Task: estimate the DFT-PBEsol result for BeAg₂PbTe₃Se (space group P1).
Answer: mean density of states in a window of roughly ±0.2 eV centred on E<sub>F</sub> 0.175 states/eV per atom

Q: What does r2SCAN+D3(BJ) give for akimotoite (magnesium metasilicate) (+2.25% shear strain between [11-20] and [0001])?
A: The ΔE vs. the undeformed cell is 1.570 meV/atom and the shear stress τ is 2.581 GPa.

Task: estimate the DFT-PBEsol result for Ti2GeSi3 (space group Cm).
Answer: enthalpy of formation -0.5 eV atom⁻¹

Task: estimate the CHGNet 0.3.0 (machine-learned potential) result for Fe7Al2 (space group P-3m1) (at 3 GPa).
Answer: cell volume per atom 11 A^3/atom

Q: What does DFT-HSE06 give for CuInAu<sub>2</sub>Sn<sub>2</sub> intermetallic (space group R3m, rhombohedral)?
A: The calculated band gap is 0.0 eV.

Task: estimate the DFT-PBEsol result for Ag2In3 (space group P-3m1).
Answer: cell volume per atom 22 A^3/atom

Task: estimate the DFT-r2SCAN result for spinel Sn3N4 (space group Fd-3m) (remark: doubtful).
Answer: cell volume per atom 13 A^3/atom

Task: estimate the WC result for TaIrSi (tantalum iridium silicide) (space group F-43m, cubic) (-1.5% uniaxial strain along [111]).
Answer: calculated band gap 0.7 eV